Computed values

1. GaMg gate electrode on SiO2: r2SCAN with HSE06 band edges (remark: a learned potential made the glass; doubtful) hole barrier 5.58 eV
2. AlCr gate electrode on HfSiO4: r2SCAN with HSE06 band edges (remark: a learned potential made the glass; doubtful) hole barrier 4.91 eV
3. Ti3Nb gate electrode on HfO2: r2SCAN with HSE06 band edges (remark: a learned potential made the glass; doubtful) hole barrier 4.25 eV
4. TiV gate electrode on ZrO2: r2SCAN with HSE06 band edges (remark: a learned potential made the glass; doubtful) hole barrier 4.06 eV
5. Ta3Cr gate electrode on ZrO2: r2SCAN with HSE06 band edges (remark: a learned potential made the glass; doubtful) hole barrier 4.02 eV
6. CoSb gate electrode on HfO2: r2SCAN with HSE06 band edges (remark: a learned potential made the glass; doubtful) hole barrier 3.08 eV
7. HfNb gate electrode on Al2O3: r2SCAN with HSE06 band edges (remark: a learned potential made the glass; doubtful) hole barrier 4.54 eV
8. Pd gate electrode on SiO2: r2SCAN with HSE06 band edges (remark: a learned potential made the glass; doubtful) hole barrier 4.41 eV
9. OsSi3 gate electrode on HfO2: r2SCAN with HSE06 band edges (remark: a learned potential made the glass; doubtful) hole barrier 3.99 eV
10. interface between Al2Be2O5 and GaN: r2SCAN with hybrid band edges (remark: a learned potential made the glass) hole barrier 1.73 eV
11. Fm-3m PbS (100) with an I4/mmm Y2BiO2 (001) overlayer: r2SCAN+rVV10 with HSE06 band edges (remark: this method failed a lab check: a barrier's change between two metals on one substrate) hole barrier 0.763 eV
12. Pt gate electrode on ZrO2: r2SCAN with HSE06 band edges (remark: a learned potential made the glass; doubtful) hole barrier 2.82 eV